Task: estimate the PBEsol result for MgGeN2 [P3m1].
Answer: Voigt–Reuss–Hill shear modulus 70.94 GPa, E_Hill 182.1 GPa, elastic stiffness coefficient c11 254.1 GPa, elastic stiffness coefficient c12 99.90 GPa, elastic stiffness coefficient c13 69.88 GPa and elastic stiffness coefficient c33 275.2 GPa

Q: What does HSE06 give for the (100) surface of CuInSe2 [Pmn21] (4.1 Å film)?
A: The computed band gap E_g is 1.36 eV.
Experimentally, bulk CuInSe2 (phase not stated) has a band gap of 1.03 eV (single crystal, listed with 7.7 K photoluminescence data).

Task: estimate the PBEsol result for the (100) facet of MnFeCo [I4mm, tetragonal] (7.0 Å thick).
Answer: specific surface energy 2.77 J m⁻²

Q: What does PBEsol give for a neutral Ga antisite on the As site (GaAs) in Ga2NAs [P-4m2, tetragonal] (32-site supercell) (remark: doubtful: the moment doesn't fit the electron count, so bands are partly filled on this k-mesh)?
A: The cell spin magnetic moment is 0.664 Bohr magnetons and the highest spin magnetic moment among all atomic sites is 0.097 Bohr magnetons.